Simulation summary

Compound  Symmetry  System  Theory  Remark  Result
beta-ZrSi  -  interstitial Mg  r2SCAN meta-GGA  -  binding energy of an extra magnesium atom to the host lattice -5.94 eV; insertion voltage V_ins (one Mg atom added) -2.97 V; V(host + one Mg atom) − V(host) 21.3 Å3; Δμ_tot of the cell upon incorporation of a single Mg atom 0.00 μ_B
SrZnO2  Pnma  interstitial Mg  r2SCAN meta-GGA  with one Zn atom pushed out of its site, with the framework broken  binding energy of an extra magnesium atom to the host lattice -1.40 eV
Sc2C  P-3m1  interstitial Mg  r2SCAN meta-GGA  -  binding energy of an extra magnesium atom to the host lattice -1.78 eV; insertion voltage V_ins (one Mg atom added) -0.89 V; V(host + one Mg atom) − V(host) 20.3 Å3; Δμ_tot of the cell upon incorporation of a single Mg atom 0.00 μ_B
Mo5B3  I4/mcm  interstitial Mg  r2SCAN meta-GGA  with one B atom pushed out of its site, with the framework broken  binding energy of an extra magnesium atom to the host lattice -4.75 eV
H-type La2Si2O7  P-1  interstitial Mg  r2SCAN meta-GGA  -  binding energy of an extra magnesium atom to the host lattice -3.34 eV; insertion voltage V_ins (one Mg atom added) -1.67 V; V(host + one Mg atom) − V(host) 8.5 Å3; Δμ_tot of the cell upon incorporation of a single Mg atom 2 μ_B
Hf2B3  Cmcm  interstitial Mg  r2SCAN meta-GGA  with one B atom pushed out of its site, with the framework broken  binding energy of an extra magnesium atom to the host lattice -6.33 eV
Zr4AlC2  Cmcm  interstitial Mg  r2SCAN meta-GGA  -  binding energy of an extra magnesium atom to the host lattice -3.58 eV; insertion voltage V_ins (one Mg atom added) -1.79 V; V(host + one Mg atom) − V(host) 17.6 Å3; Δμ_tot of the cell upon incorporation of a single Mg atom 0.00 μ_B
Gd3Y5O12  P1  interstitial Mg  r2SCAN meta-GGA  -  binding energy of an extra magnesium atom to the host lattice -3.23 eV; insertion voltage V_ins (one Mg atom added) -1.61 V; V(host + one Mg atom) − V(host) 14.7 Å3; Δμ_tot of the cell upon incorporation of a single Mg atom 2 μ_B
ordered InAs0.75P0.25  Pmm2  interstitial Mg  r2SCAN+rVV10  may include the filling of a band  binding energy of an extra magnesium atom to the host lattice -1.63 eV; insertion voltage V_ins (one Mg atom added) -0.81 V
Mg2Pt6B  P4/mmm  interstitial Mg  r2SCAN meta-GGA  with one Pt atom pushed out of its site, with the framework broken  binding energy of an extra magnesium atom to the host lattice -1.04 eV
SrNb8O14  Pbam  interstitial Mg  r2SCAN meta-GGA  may include the filling of a band  binding energy of an extra magnesium atom to the host lattice 1.11 eV; insertion voltage V_ins (one Mg atom added) 0.56 V
beta-Si3N4  P63/m  interstitial Mg  r2SCAN meta-GGA  -  binding energy of an extra magnesium atom to the host lattice -5.23 eV; insertion voltage V_ins (one Mg atom added) -2.62 V; V(host + one Mg atom) − V(host) 4.9 Å3; Δμ_tot of the cell upon incorporation of a single Mg atom 0.00 μ_B
Pd7In  I4/mmm  interstitial Mg  r2SCAN meta-GGA  with the framework broken  binding energy of an extra magnesium atom to the host lattice -1.35 eV
c-In2O3  -  interstitial Mg  r2SCAN meta-GGA  -  binding energy of an extra magnesium atom to the host lattice -0.35 eV; insertion voltage V_ins (one Mg atom added) -0.18 V; V(host + one Mg atom) − V(host) 15.9 Å3; Δμ_tot of the cell upon incorporation of a single Mg atom 0.00 μ_B
Gd2WO6  P212121  interstitial Mg  r2SCAN meta-GGA  -  binding energy of an extra magnesium atom to the host lattice -0.45 eV; insertion voltage V_ins (one Mg atom added) -0.23 V; V(host + one Mg atom) − V(host) 6.2 Å3; Δμ_tot of the cell upon incorporation of a single Mg atom 0.00 μ_B
rock-salt InP  Fm-3m  interstitial Mg  r2SCAN meta-GGA  sensitive to the k-mesh  binding energy of an extra magnesium atom to the host lattice 0.29 eV; insertion voltage V_ins (one Mg atom added) 0.14 V
Gd3Al5O12  Ia-3d  interstitial Mg  r2SCAN meta-GGA  with the framework broken  binding energy of an extra magnesium atom to the host lattice -5.03 eV
Ba2SrB18  P4/mmm  interstitial Mg  r2SCAN meta-GGA  -  binding energy of an extra magnesium atom to the host lattice -2.87 eV; insertion voltage V_ins (one Mg atom added) -1.44 V; V(host + one Mg atom) − V(host) 7.1 Å3; Δμ_tot of the cell upon incorporation of a single Mg atom 0.00 μ_B
Ca3Pd4Bi8  Pbam  interstitial Mg  r2SCAN+rVV10  -  binding energy of an extra magnesium atom to the host lattice -0.57 eV; insertion voltage V_ins (one Mg atom added) -0.28 V; V(host + one Mg atom) − V(host) 30.3 Å3; Δμ_tot of the cell upon incorporation of a single Mg atom 0.00 μ_B
zircon-type YAsO4  I41/amd  interstitial Mg  r2SCAN meta-GGA  with the framework broken  binding energy of an extra magnesium atom to the host lattice 0.45 eV